TiHf2Ga (space group P4/mmm), on the lattice of TiNb2Ga | r2SCAN+SOC | mean density of states in a window of roughly ±0.2 eV centred on E$_{F}$: 1.005 states/eV per atom
VTaGe$_{2}$Si$_{2}$ (space group #38) | LDA | mean density of states in a window of roughly ±0.2 eV centred on E$_{F}$: 0.355 states/eV per atom
Ti4N3O (space group Cmmm) | r²SCAN | mean density of states in a window of roughly ±0.2 eV centred on E$_{F}$: 0.380 states/eV per atom
Mn$_{3}$Al$_{2}$Hf (space group #123) | HISS | mean density of states in a window of roughly ±0.2 eV centred on E$_{F}$: 0.340 states/eV per atom | spin polarization near the Fermi level: -34.04 % | maximum local spin moment: 4.281 Bohr magnetons
AlWNbTi (space group #99), pressurized to 5 GPa | revTPSS | mean density of states in a window of roughly ±0.2 eV centred on E$_{F}$: 0.551 states/eV per atom | average electron speed at the Fermi level: 2.889 10⁵ m/s
beta1-AlCu$_{3}$, under uniaxial strain of -1.5% in the [111] direction | r2SCAN+D3(BJ) | mean density of states in a window of roughly ±0.2 eV centred on E$_{F}$: 0.250 states/eV per atom | average electron speed at the Fermi level: 12.27 10⁵ m/s | E$_{strained}$ − E$_{unstrained}$: 2.709 meV atom⁻¹ | longitudinal stress in uniaxial tension (+) or compression (−): -5.123 GPa
AuSnSb (space group P3m1) | LDA | mean density of states in a window of roughly ±0.2 eV centred on E$_{F}$: 0.448 states/eV per atom | average electron speed at the Fermi level: 11.01 10⁵ m/s
Sn$_{2}$TiSe$_{6}$ (space group #12) | LDA | mean density of states in a window of roughly ±0.2 eV centred on E$_{F}$: 0.302 states/eV per atom